Relaxed structures from a DFT study of Ru at the Σ7 (321)[-111] symmetric tilt grain boundary in fcc Ir

They can include metastable forms and reference structures, such as a clean host or a free molecule. Learned potentials proposed many of the starting structures, and made any amorphous part.

A bicrystal and its third vector (Ir143Ru), relaxed in r2SCAN:
144
Lattice="8.8796 -4.1531 -0.0005 2.2199 8.3061 -0.0007 -0.0022 -0.0014 25.2248" pbc="T T T"
Ir 6.045 -2.515 0.537
Ir 3.825 1.639 0.537
Ir 1.604 5.792 0.536
Ir 3.998 -0.877 0.888
Ir 1.777 3.276 0.889
Ir 8.437 3.275 0.888
Ir 1.645 0.376 1.405
Ir 8.303 0.375 1.402
Ir 6.084 4.528 1.401
Ir 8.295 -2.228 1.96
Ir 6.075 1.926 1.959
Ir 3.854 6.079 1.959
Ir 6.109 -0.743 2.473
Ir 3.89 3.412 2.472
Ir 10.549 3.411 2.471
Ir 3.878 0.73 2.976
Ir 1.657 4.885 2.975
Ir 8.317 4.883 2.975
Ir 1.66 2.218 3.474
Ir 8.318 2.217 3.474
Ir 6.098 6.37 3.473
Ir 1.668 -0.444 4
Ir 8.328 -0.444 3.999
Ir 6.108 3.709 3.998
Ir 8.324 -3.116 4.504
Ir 6.104 1.035 4.505
Ir 3.883 5.19 4.506
Ir 6.112 -1.639 5.045
Ir 3.892 2.515 5.044
Ir 10.551 2.515 5.045
Ir 1.669 3.99 5.548
Ir 3.889 -0.16 5.551
Ir 8.329 3.992 5.552
Ir 1.656 1.329 6.038
Ir 8.318 1.33 6.037
Ir 6.096 5.482 6.036
Ir 8.335 -1.33 6.582
Ir 6.112 2.823 6.576
Ir 3.893 6.977 6.582
Ir 6.104 0.159 7.067
Ir 3.881 4.314 7.065
Ir 10.543 4.31 7.074
Ir 6.101 -2.518 7.574
Ir 3.883 1.64 7.571
Ir 1.659 5.797 7.579
Ir 3.887 -1.037 8.111
Ir 1.667 3.116 8.111
Ir 8.337 3.119 8.117
Ir 1.655 0.438 8.62
Ir 8.324 0.449 8.616
Ir 6.107 4.594 8.616
Ir 8.335 -2.229 9.145
Ir 6.116 1.936 9.143
Ir 3.882 6.096 9.143
Ir 6.116 -0.732 9.641
Ir 3.896 3.423 9.638
Ru 10.557 3.428 9.655
Ir 3.88 0.743 10.138
Ir 1.661 4.905 10.134
Ir 8.332 4.889 10.139
Ir 8.369 2.232 10.648
Ir 1.695 2.224 10.652
Ir 6.132 6.382 10.654
Ir 1.681 -0.378 11.198
Ir 8.344 -0.371 11.207
Ir 6.127 3.778 11.206
Ir 8.206 -3.288 11.724
Ir 5.98 0.865 11.735
Ir 3.768 5.029 11.722
Ir 6.166 -1.646 12.077
Ir 3.944 2.513 12.076
Ir 10.606 2.513 12.072
Ir 9.494 -1.643 13.141
Ir 7.272 2.51 13.142
Ir 5.05 6.666 13.145
Ir 2.658 0.875 13.497
Ir 9.316 0.873 13.492
Ir 7.096 5.026 13.496
Ir 5.011 -0.38 14.013
Ir 2.793 3.776 14.012
Ir 9.453 3.774 14.009
Ir 7.244 -1.929 14.57
Ir 5.022 2.224 14.569
Ir 2.804 6.378 14.573
Ir 0.547 0.74 15.08
Ir 7.207 0.739 15.081
Ir 4.986 4.892 15.082
Ir 2.78 -0.734 15.585
Ir 9.439 -0.733 15.582
Ir 7.219 3.419 15.583
Ir 4.999 -2.221 16.082
Ir 2.779 1.934 16.083
Ir 9.439 1.933 16.081
Ir 4.988 0.44 16.608
Ir 2.768 4.593 16.607
Ir 9.428 4.593 16.607
Ir 7.213 -1.039 17.113
Ir 4.993 3.113 17.114
Ir 2.773 7.267 17.114
Ir 0.545 1.635 17.652
Ir 7.205 1.634 17.652
Ir 4.985 5.787 17.653
Ir 2.768 0.157 18.16
Ir 9.428 0.156 18.158
Ir 7.208 4.309 18.159
Ir 5 -1.333 18.645
Ir 2.78 2.821 18.645
Ir 9.44 2.821 18.645
Ir 7.202 -2.827 19.19
Ir 4.982 1.326 19.19
Ir 2.762 5.479 19.189
Ir 0.554 -0.163 19.675
Ir 7.214 -0.163 19.675
Ir 4.994 3.99 19.675
Ir 9.437 -1.641 20.18
Ir 7.217 2.512 20.181
Ir 4.997 6.665 20.181
Ir 2.769 1.033 20.721
Ir 9.429 1.033 20.72
Ir 7.209 5.186 20.72
Ir 4.994 -0.447 21.227
Ir 2.774 3.706 21.227
Ir 9.434 3.706 21.227
Ir 7.203 -1.94 21.753
Ir 4.983 2.213 21.753
Ir 2.763 6.367 21.752
Ir 0.543 0.728 22.25
Ir 7.203 0.727 22.25
Ir 4.983 4.881 22.25
Ir 2.775 -0.746 22.753
Ir 9.435 -0.746 22.752
Ir 7.215 3.407 22.752
Ir 4.96 -2.231 23.266
Ir 2.74 1.922 23.266
Ir 9.4 1.922 23.265
Ir 4.969 0.372 23.823
Ir 2.749 4.524 23.823
Ir 9.409 4.525 23.823
Ir 7.323 -0.881 24.337
Ir 5.104 3.273 24.337
Ir 2.883 7.425 24.337
Ir 0.49 1.635 24.689
Ir 7.15 1.635 24.689
Ir 4.93 5.789 24.689

A bicrystal and its third vector (Ir47Ru), relaxed in r2SCAN:
48
Lattice="4.4398 4.1531 -0.002 -2.2199 4.1531 -0.0001 -0.0072 -0.0044 25.2146" pbc="T T T"
Ir 1.605 5.796 0.539
Ir 1.775 3.279 0.89
Ir -0.576 4.535 1.406
Ir -0.584 1.929 1.96
Ir 1.669 7.568 2.473
Ir 1.658 4.89 2.977
Ir 1.661 2.221 3.477
Ir -0.552 3.711 4.002
Ir -0.555 1.04 4.508
Ir 1.672 6.669 5.048
Ir 1.67 3.992 5.552
Ir -0.562 5.485 6.04
Ir -0.55 2.825 6.583
Ir 3.883 4.312 7.076
Ir 1.664 5.798 7.581
Ir 1.675 3.117 8.118
Ir -0.558 4.596 8.619
Ir -0.554 1.932 9.147
Ru 1.681 7.579 9.654
Ir 1.67 4.9 10.125
Ir 1.702 2.23 10.646
Ir -0.541 3.778 11.187
Ir 3.752 5.006 11.726
Ir 1.724 6.659 12.067
Ir 0.601 2.507 13.13
Ir 0.425 5.021 13.481
Ir 2.782 3.767 14.003
Ir 2.794 6.372 14.563
Ir 0.536 0.734 15.072
Ir 0.55 3.414 15.571
Ir 0.549 6.082 16.073
Ir 2.759 4.589 16.597
Ir 2.764 7.263 17.104
Ir 0.536 1.632 17.642
Ir 0.538 4.306 18.149
Ir 2.771 2.817 18.635
Ir 2.752 5.476 19.18
Ir -1.675 3.987 19.666
Ir 0.548 2.508 20.172
Ir 0.539 5.184 20.711
Ir 2.764 3.703 21.218
Ir 2.755 6.365 21.743
Ir 0.533 0.727 22.242
Ir 0.545 3.406 22.744
Ir 0.512 6.073 23.258
Ir 2.739 4.525 23.813
Ir -1.568 3.271 24.329
Ir 0.481 1.634 24.68
